DFT results

- Ca2Pd2In3, (110) film, about 8 Å thick (on the ordered crystal's own axes): GGA-PBEsol E_vac − E_F 3.23 eV
- Hf2GaN (11-20) surface in R-3m, 4.8 Å thick film: BLYP E_vac − E_F 2.77 eV
- Zr6Ga2Al in P-62m, (10-10) surface, 19.5 Å film: HSEsol E_vac − E_F 3.67 eV
- PtInF6 in C2/m, 2D form, layer number N = 1: r2SCAN+rVV10 E_vac − E_F 6.30 eV
- AuAg6Zn2 in C2/m, (001) surface, 9.5 Å film: GGA-PBEsol E_vac − E_F 4.43 eV
- Ta2WMo2 in Fmm2, (010) surface, 9.1 Å film: optB88-vdW E_vac − E_F 4.92 eV
- PdHg (001) surface in P2_13, 13.0 Å thick film: BLYP E_vac − E_F 3.62 eV
- Nb3WMo2 (010) surface in Cm, 9.6 Å thick film: optB88-vdW E_vac − E_F 3.96 eV
- TiNbMoCo (100) surface in Imm2, 8.0 Å thick film: GGA-PBEsol (remark: doubtful: the cells may differ in a second way, such as a distortion that only some of them made, so their differences needn't come from the stated change) E_vac − E_F 3.85 eV
- Zr2Sb in I4/mmm, (100) surface, 10.2 Å film: GGA-PBEsol E_vac − E_F 3.64 eV
- RuAl2 in I4/mmm, (001) surface, 4.2 Å film: revTPSS E_vac − E_F 3.38 eV
- Mg3PtAu2 (110) surface in P4/mmm, 4.5 Å thick film: HSE (remark: doubtful) E_vac − E_F 3.76 eV